Calculated properties

intermediate in the aqueous oxidation of the Si-Ge bond of Si(OH)2-Ge on an edge of a ten-atom cage cut from silicon and capped with H, as on a (100) face, with Si elsewhere (a cluster model of SiGe) by peracetic acid, 3 further explicit waters, etchant at 1 mol/L, multistep oxidation; at this point: adduct / B3LYP-D4/C-PCM / Si-Ge distance (bond to the leaving group): 2.454 Å
gaseous MnCp(CO)(SMe2), name: carbonyl(cyclopentadienyl)(dimethyl sulfide)manganese / ωB97M-V//ωB97X-D3(BJ) (remark: not checked against measurements) / vertical ionization energy: 5.96 eV
carbon (C) in Fd3̄m, #227, O_C–Be_C, M_tot = 1 μ_B at q = +1, M_tot = 0 μ_B at q = 0 / HISS / mass-weighted displacement ΔQ between the charge states (+1/0): 0.51 amu^½ Å / largest displacement of an atom between the charge states (+1/0): 0.11 Å
clean W(110), C atom (bonded to H, N and C, and to W of the surface; one of 2 alike) of intact adsorbed imidazole, coverage 0.88 × 10¹⁴ cm⁻² / RPBE ΔSCF on r2SCAN+rVV10 geometries (remark: not checked against measurements) / core-level C 1s binding-energy shift (relative to C bonded to H, C and N in gaseous imidazole, a mean over 2 such atoms, after adding the adsorbate-free surface's work function): -1.60 eV
RuTi in Pm3̄m, #221, Nb_Ti center / RPBE on r2SCAN geometries (remark: not checked against measurements) / solution energy (against bulk Nb and bulk Ti): 0.90 eV
amorphous ternary oxide containing gallium and zinc in a mole ratio of 2 to 1, O atom (bonded to 3 Ga at 1.85 to 1.97 Å) (the lower in coupling of 2 such), quenched, defect-free, sample ID 3 / r2SCAN with semicore states (remark: such values missed their lab check; a learned potential made the glass) / quadrupole coupling C_Q of ¹⁷O: 4.34 MHz
rutile SnO2 in P42/mnm, Al on Sn's site next to Al on Sn's site, charge 0, spin 1, about C1 symmetry, nucleus: Al with 6 O at 1.87 to 2.17 Å, part of the defect, 2.17 Å from the atom with the most spin / DD-PBE0 on HSE06 geometries / quadrupole coupling eQVzz/h of ²⁷Al: -3.83 MHz / net spin on the atom (in its Voronoi cell): -0.007 electrons
Ge₄SeS₃ in P1̄, #2, As_Ge center, ordered alloy, Wyckoff position 2i with 2 S and 1 Se neighbors at an average distance of 2.47 Å / r2SCAN+rVV10 with HSE06 band edges (remark: this method missed its lab check on levels) / zero phonon line (hole capture at charge -1): 0.82 eV
a free-standing (101) film of 6 cation layers cut from tetragonal (P42/nmc) Hf0.5Zr0.5O2, indexed on a 3.6 × 3.6 × 5.2 Å cell, Hf and Zr in alternate planes, bare, doped with 1 Zn for Hf and 1 O vacancy per 45 Å² cell, dopants in the outermost cation layer / PBEsol on r2SCAN+rVV10 geometries (remark: not checked against measurements; the doped film is only metastable) / solution energy (taking up wurtzite ZnO and giving off monoclinic HfO2): 0.449 eV per Zn / change on doping in the vacuum-level step (face near the dopants minus far face): -0.07 eV
niobium(IV) carbide (NbC) in Fm3̄m, #225, Ca_Nb center / DFT-r2SCAN / Bader charge of Ca: 1.26 e / magnetic moment of Ca: 0 μB / relaxation volume: 5.0 Å³ / shortest Ca-C distance: 2.34 Å
clean Ti(0001), etch step CH3Cl(g) → CH3 (on 3 Ti) + Cl (on 3 Ti) (CH3Cl breaking its C-Cl bond), 1.19 nm² slab cell / RPBE//r2SCAN+rVV10 (remark: not checked against measurements; its electronic state is in doubt; r2SCAN+rVV10's magnetism here may be an artefact) / adsorption energy before reaction (negative if bound): -0.08 eV / reaction energy (from the separated reactants to the product): -3.29 eV
Cd-doped AlAs (F-43m, 6.25% of Al sites substituted, 1.4×10²¹ cm⁻³), without spin-orbit coupling, periodic arrangement of neutral dopant atoms, undoped bulk r2SCAN cell dimensions / LAK on r2SCAN geometries (remark: not checked against measurements) / Fermi level below the valence band edge (undoped host with as many holes in rigid bands): 0.231 eV / density of states at the Fermi level (undoped host with as many holes in rigid bands): 8.9e+21 per eV per cm³
wurtzite AlN in P63mc, C on N's site next to Zn on Al's site, charge -1, spin 1/2, about C3v symmetry, nucleus: C with 3 Al at 1.91 Å and 1 Zn at 2.12 Å, part of the defect and with the most spin / DFT-HSE06 / isotropic ¹³C hyperfine coupling a: 23.6 MHz / axial ¹³C hyperfine coupling b (A∥ = a + 2b): 52.4 MHz / net spin on the atom (in its Voronoi cell): 0.597 electrons / net s spin on the atom (in its PAW sphere): 0.013 electrons / net p spin on the atom (in its PAW sphere): 0.294 electrons
CHCHCCHCO adsorbed on Ir(100) / rev-vdW-DF2 / net Bader charge on the adsorbate: -0.68 e / work function change on adsorption (one adsorbate per 1.19 nm²): -0.32 eV / highest harmonic wavenumber of the adsorbate: 3022 cm-1
amorphous In-Ga-Zn oxide (In:Ga:Zn = 3:1:1), O atom (bonded to 2 In, 1 Ga and 1 Zn at 1.96 to 2.28 Å), defect-free, quenched sample 8 / r2SCAN with semicore states (remark: such values missed their lab check; a learned potential made the glass) / quadrupole coupling C_Q of ¹⁷O: -1.27 MHz
AlSb (F-43m) with Si on 6.25% of the Al sites (1.1×10²¹ cm⁻³), periodic array of neutral dopants, at the undoped r2SCAN+rVV10 lattice, no spin-orbit coupling / DFT-r2SCAN (remark: not checked against measurements; its carriers are neither clearly free nor bound) / energy of the conduction valley at L relative to the band edge (undoped host): 0.229 eV / energy of the conduction valley at Γ relative to the band edge (undoped host): 0.626 eV
ScF₃(100) at its fivefold site, top Sc atom (originally bonded to 5 F) carrying 3 NMe2 (the surface has 3 F fewer), 1.62 nm² slab cell / r2SCAN+rVV10 (remark: a state may be metastable; includes a rearrangement of the surface) / Bader charge of the Sc atom: 2.03 e / total Bader charge of the ligands: -1.71 e / outward displacement of the Sc atom: 1.93 Å / length of the Sc atom's shortest bond to the surface: 2.08 Å / number of the Sc atom's remaining bonds to the surface: 3
monoclinic HfO₂ with a fluorinated (001) face carrying bridging fluorine at an areal density of 7.6 nm⁻², F atom (in ClF2; bonded to Cl; F-Cl 1.71 Å) of reacted ClF3 (split into ClF2 (on O) and F (on Hf)), coverage 0.95 × 10¹⁴ cm⁻² / r2SCAN ΔSCF on r2SCAN+rVV10 geometries (remark: its lab check passed, but had no case like this; one of several forms of this termination; the surface is metastable, as it has a lower form; other products may be lower) / core-level F 1s binding energy (from the vacuum level of the adsorbate-free surface, calibrated to one measured line): 690.40 eV
a single Au adatom on Mo(100) / DFT-PBEsol (remark: the same calculation in r2SCAN+rVV10 missed its lab check on barriers; a lower route may have been missed) / hopping diffusion barrier in the easiest direction: 0.528 eV / hopping diffusion barrier in the second easiest direction: 0.574 eV
α-cristobalite SiO₂(101) with 4.9 Q³ silanols/nm², C atom (in C4H12NO3Si; bonded to 3 H and N; one of 2 alike) of the adsorbed product of the step O-SiMe2(NMe2)* + O3 → O-SiMe(NMe2)(OOOMe)* (earlier: SiMe2(NMe2)2 binds at O-H and loses NMe2 as HNMe2), coverage 0.61 × 10¹⁴ cm⁻² / PBEsol ΔSCF on r2SCAN+rVV10 geometries (remark: its lab check passed, but had no case like this; the product may have lower forms) / core-level C 1s binding energy (from the vacuum level of the adsorbate-free surface, calibrated to one measured line): 291.02 eV
the third transition state in the aqueous oxidation of the Ge-Si bond of Ge(SiH3)(OH)2-SiH3 (a cluster model of SiGe) by H2O2 with H3O⁺, 3 further explicit waters, etchant at 1 mol/L, its parts already together, multistep oxidation; at this point: 2 Ge-O bonds form, O-O breaks and 2 H transfers / B3LYP-D4/C-PCM / Ge-Si distance (bond to the leaving group): 3.148 Å / magnitude of the imaginary frequency: 441 cm-1 / Ge-O distance (forming bond): 2.206 Å / angle between the forming bond and the bond to the leaving group: 32 degrees
first transition state in the aqueous oxidation of the Ge-Ge bond of GeH(OH)2-GeH3 (a cluster model of germanium) by H2O2 with F⁻, 3 further explicit waters, etchant at 1 mol/L, its parts already together, multistep oxidation; at this point: Ge-O forms and 2 H transfers / ωB97M-V/SMD//B3LYP-D4 / Ge-Ge Wiberg bond order (bond to the leaving group): 0.93 / intrinsic atomic orbital charge on the central Ge: 1.02 e / intrinsic atomic orbital charge on the leaving Ge: 0.25 e / Ge-O Wiberg bond order (forming bond): 0.33
cubic SrTiO3 (Pm-3m) with Ge on 12.5% of the Ti sites (2.1×10²¹ cm⁻³), periodic array of neutral dopants, at the undoped r2SCAN lattice, no spin-orbit coupling / LAK on r2SCAN geometries (remark: not checked against measurements) / number of free carriers per dopant in the host's bands: 0.00
vacant oxygen site near the boundary between (001)-oriented SnO and its amorphous Al₂O₃ overlayer, 2.8 Å into the SnO from interface 2, at a site bonded to 4 Sn, Fermi level at the VBM of SnO, against O2 molecules / HSE06+D3(BJ) (remark: one site in one model; not checked against measurements) / formation energy (charge +1): 4.16 eV / formation energy (charge 0): 4.16 eV
amorphous ternary oxide containing indium and gallium in a mole ratio of 1 to 2, O atom (bonded to 2 In and 1 Ga; 3.74 Å from the defect) at an O vacancy holding two H (charge +2; as one H on metal and a hydroxyl; the missing O was bonded to 2 In and 1 Ga; nearest metals Ga at 1.9 Å, In at 2.3 Å, In at 2.4 Å, In at 3.4 Å and Ga at 3.5 Å) / DFT-r2SCAN (remark: not checked against measurements; a learned potential made the glass; includes a lasting rearrangement of the glass; without the cell's charged background, about 0.2 eV higher per unit of positive charge; with the core hole its sign may differ) / initial-state O 1s binding-energy shift (relative to its element's mean in the defect-free film): -0.55 eV / initial-state O 1s binding-energy shift (relative to the same atom without the defect): -0.41 eV
(100) surface of HfF₄, ligand transfer F* + Al(CH3)3 → CH3* + AlF(CH3)2, which hands CH3 to a top Hf atom (originally bonded to 6 F; already with 1 CH3 in place of as many F), 1.52 nm² slab cell / r2SCAN+rVV10 (remark: the saddle may be that of another motion) / C-Hf distance at the transition state (a bond that the reaction forms): 2.24 Å / Al-F distance at the transition state (a bond that the reaction forms): 1.78 Å / Al-C distance at the transition state (a bond that the reaction breaks): 3.49 Å / F-Hf distance at the transition state (a bond that the reaction breaks): 2.10 Å / lower bound on the transition state's imaginary frequency: 45 cm-1
fcc nickel, Sb_Ni center / DFT-PBEsol (remark: the same calculation in RPBE missed its lab check) / relaxation volume: 8.2 Å³ / slope of the formation energy with tensile biaxial strain in the (111) plane: -165 meV/% / slope of the formation energy with tensile strain under uniaxial stress along [100]: -32 meV/%
wurtzite ZnO in P63mc, Mg on Zn's site next to Sn on Zn's site, charge +1, spin 1/2, about Cs symmetry, nucleus: O with 1 Mg at 2.02 Å, 1 Sn at 2.02 Å and 2 Zn at 2.05 Å, 2.02 Å from the atom with the most spin / DFT-HSE06 (remark: probably depends on the cell's size) / isotropic ¹⁷O hyperfine coupling a: -135 MHz / axial ¹⁷O hyperfine coupling b (A∥ = a + 2b): -10.7 MHz / quadrupole coupling eQVzz/h of ¹⁷O: -3.16 MHz / field-gradient asymmetry η: 0.72 / net spin on the atom (in its Voronoi cell): 0.080 electrons / net s spin on the atom (in its PAW sphere): 0.015 electrons
gaseous SnMe, name: methyltin / binary-encounter-Bethe (BEB) theory on G0W0 levels//ωB97X-D3(BJ) (remark: not checked against measurements) / total electron-impact ionization cross section at 8 eV: 0.439 Å² / total electron-impact ionization cross section at 10 eV: 1.28 Å² / total electron-impact ionization cross section at 12 eV: 2.19 Å² / total electron-impact ionization cross section at 15 eV: 3.43 Å² / total electron-impact ionization cross section at 20 eV: 5.49 Å² / total electron-impact ionization cross section at 30 eV: 7.69 Å²
Ni2Si in Pnma, He migration by the interstitial mechanism, in the slowest direction, along [100] / r2SCAN+rVV10 + harmonic transition-state theory on rescaled r2SCAN geometries and vibrations (remark: not checked against measurements; an unconverged hop may be higher; most of the impurity would be trapped at vacancies, so a measured diffusivity would be lower) / log10 of the diffusivity in m²/s (100 °C): -14.4 / log10 of the diffusivity in m²/s (400 °C): -10.7 / log10 of the diffusivity in m²/s (800 °C): -9.2 / activation energy of diffusion (Arrhenius slope at 400 °C): 0.58 eV / log10 of the diffusion prefactor D0 in m²/s (400 °C): -6.4
rutile germanium oxide in P4₂/mnm, #136, Al_Ge–Al_Ge, charge 0, spin 1, about Cs symmetry, nucleus: Al with 6 O at 1.82 to 1.98 Å, part of the defect, 1.98 Å from the atom with the most spin / PBEsol on HSE06 geometries (remark: not a gapped ground state in this method; the isotropic part lacks core polarization) / isotropic ²⁷Al hyperfine coupling a: -10.2 MHz / axial ²⁷Al hyperfine coupling b (A∥ = a + 2b): -0.19 MHz
anatase titania in I4₁/amd, #141, N_O–Al_Ti, charge +1, spin 1/2, about Cs symmetry, nucleus: N with 1 O at 1.33 Å, 1 Al at 1.88 Å and 1 Ti at 1.95 Å, part of the defect and with the most spin / DFT-HSE06 / principal ¹⁴N hyperfine value (smallest in size): -6.53 MHz / principal ¹⁴N hyperfine value (middle in size): -9.67 MHz / principal ¹⁴N hyperfine value (largest in size): 94.3 MHz / core-polarization part of the isotropic ¹⁴N hyperfine coupling: -34.4 MHz